monoclinic Cs3 I6 K1 Rb2 [C2/m, no. 12] by HSE06 -> theoretical minimum direct energy gap 4.93 eV, theoretical band gap with SOC 4.60 eV, theoretical smallest direct gap including spin–orbit coupling (SOC) 4.60 eV
orthorhombic AgAuF4 (silver tetrafluoroaurate) [Fddd, no. 70] by r²SCAN -> theoretical minimum direct energy gap 1.63 eV, theoretical band gap with SOC 1.63 eV
rhombohedral Li8 S6 Sb1 [R-3, no. 148] by HSE06 -> theoretical minimum direct energy gap 0.72 eV, theoretical band gap with SOC 0.55 eV
rhombohedral Au1 Ca2 P1 [R-3m, no. 166] by HSE06 -> theoretical minimum direct energy gap 0.93 eV, theoretical band gap with SOC 0.41 eV, theoretical smallest direct gap including spin–orbit coupling (SOC) 0.84 eV
Ca3Si2O7 [P21/c] by HSE06 -> theoretical minimum direct energy gap 6.17 eV, theoretical band gap with SOC 6.17 eV
orthorhombic Cs1 Hg1 Se3 Y1 [Cmcm, no. 63] by HSE06 -> theoretical minimum direct energy gap 2.36 eV, theoretical band gap with SOC 2.26 eV, theoretical smallest direct gap including spin–orbit coupling (SOC) 2.26 eV; vs measured: band gap 2.54 eV (orthorhombic, single crystal, (001) face, measured on (001) crystal face)
CaCoFeF6 [P42nm] by HSE06 -> theoretical minimum direct energy gap 4.08 eV
NaBS2 [R-3c] by HSE06 -> theoretical minimum direct energy gap 3.49 eV, theoretical band gap with SOC 3.48 eV
monoclinic N10 Si7 Sr1 [Pc, no. 7] by HSE06 -> theoretical minimum direct energy gap 5.54 eV, theoretical band gap with SOC 5.32 eV
orthorhombic As2 Be1 K2 Mg1 [Ibam, no. 72] by HSE06 -> theoretical minimum direct energy gap 2.04 eV, theoretical band gap with SOC 1.92 eV
tetragonal Cl8 Ra1 Sr3 [I4/mmm, no. 139] by r²SCAN+rVV10 -> theoretical minimum direct energy gap 5.67 eV, theoretical band gap with SOC 5.67 eV
monoclinic As1 Br6 Na1 Rb2 [P2_1/c, no. 14] by HSE06 -> theoretical minimum direct energy gap 3.64 eV, theoretical band gap with SOC 3.37 eV
monoclinic ordered Ba1.75Sr1.25WN4 [P2_1, no. 4] by HSE06 -> theoretical minimum direct energy gap 3.24 eV, theoretical band gap with SOC 3.22 eV, theoretical smallest direct gap including spin–orbit coupling (SOC) 3.24 eV
Sr4Hf3O10 [I4/mmm] by HSE06 -> theoretical minimum direct energy gap 5.52 eV, theoretical band gap with SOC 5.27 eV, theoretical smallest direct gap including spin–orbit coupling (SOC) 5.43 eV
hexagonal O9 P3 Sn1 [P-6c2, no. 188] by HSE06 -> theoretical minimum direct energy gap 1.40 eV, theoretical band gap with SOC 1.35 eV
orthorhombic Ag1 Cu1 Li2 S2 [Ibam, no. 72] by HSE06 -> theoretical minimum direct energy gap 3.41 eV, theoretical band gap with SOC 2.92 eV
monoclinic F4 Mg1 O4 V3 [Pm, no. 6] by HSE06 -> theoretical minimum direct energy gap 1.83 eV
tetragonal Cs2 H6 N3 Na1 [P4_2/m, no. 84] by HSE06 -> theoretical minimum direct energy gap 3.17 eV, theoretical band gap with SOC 3.06 eV
trigonal Cs3 O9 Pa1 U2 [P-3m1, no. 164] by HSE06 -> theoretical minimum direct energy gap 3.86 eV
orthorhombic Co2 Cs2 F7 Rb1 [Imm2, no. 44] by HSE06 -> theoretical minimum direct energy gap 5.13 eV
orthorhombic Cu1 S4 Sc1 Ti1 [Imma, no. 74] by HSE06 -> theoretical minimum direct energy gap 0.33 eV, theoretical band gap with SOC 0.32 eV, theoretical smallest direct gap including spin–orbit coupling (SOC) 0.32 eV
C12H12Cl2CuN4O10 [P-1] by r²SCAN+rVV10 -> theoretical minimum direct energy gap 2.50 eV
Li2B12H12 [P21/c] by HSE06 -> theoretical minimum direct energy gap 6.88 eV, theoretical band gap with SOC 6.88 eV
orthorhombic Ba1 Ca2 Mg1 Se4 [Cmcm, no. 63] by HSE06 -> theoretical minimum direct energy gap 3.00 eV, theoretical band gap with SOC 2.68 eV